Calculated properties

Crystal; Space group; Functional; Result
C₅H₁₀Ag₂N₄S₂; No. 13; r²SCAN+rVV10 shifted to the HSE06 gap; "direct-transition absorption onset at α = 1 × 10⁴ cm⁻¹ 4.74 eV; calculated absorption threshold measured from the band-gap energy 0.25 eV; direct-transition absorption onset at α = 10 × 10⁴ cm⁻¹ 4.94 eV; direct absorption coefficient at 589 nm 0.00 per μm; limiting efficiency of a 0.5-micrometre-thick solar cell based on the direct absorption spectrum 0.0 %"
AgBiCr₂O₈; No. 82; r2SCAN meta-GGA; "average net Bader charge per Ag atom 0.89 e; average net Bader charge per Bi atom 2.17 e; average net Bader charge per Cr atom 2.20 e; average net Bader charge per O atom -0.93 e"
Cu₃Au₄Ga; No. 65; r2SCAN meta-GGA; "principal component of the electric field gradient at the gallium site 12.8 ×10²¹ V/m²; asymmetry parameter η of the Ga EFG tensor 0.40; Ga quadrupolar coupling magnitude 53.1 MHz; highest NQR transition frequency for Ga 27.3 MHz"
LaGaBi₂; No. 123; r²SCAN+rVV10; formation energy -0.57 eV atom⁻¹